## monoclinic Ge2Te3 [C2, #5]
HSE06 hybrid DFT results
calculated band gap: 1.1 eV